{"formula": "thermal ALD of NbSi2 on Si-terminated NbSi2(10-12) from NbCl5, then SiH4, then H2", "case": "doses: 10 Pa for 2 s then 100 Pa for 10 s then 100 Pa for 10 s, with 5 s purges", "xc": "a mean-field microkinetic model on rev-vdW-DF2 (worse than guessing on published processes)", "remark": "this model missed its lab check; some by-products' volatility is assumed; whether it grows is reversed if a metal atom can join or leave the film with one halogen; saturation is unsure, as dense layers rebuild the surface; no growth of NbSi2; that may be false, as this functional puts deposition too far uphill", "net Nb growth per cycle at 100 °C [atoms/nm²]": 0.016, "net Si growth per cycle at 100 °C [atoms/nm²]": 0.032}